First-principles data

[HSE] C_O defect near the interface between amorphous SiO2 and the amorphous InGaZnO4 beneath it, z = 6.4 Å into amorphous InGaZnO4, with z = 0 at interface 2 (remark: one site in one model; a metastable level; the glass itself may hold the carrier; includes a wider rearrangement of the stack; an unsure charge correction; this method missed its lab check): (+5/+4) charge transition level above the VBM of amorphous InGaZnO4 = 0.55 eV, (+3/+2) charge transition level above the VBM of amorphous InGaZnO4 = 1.90 eV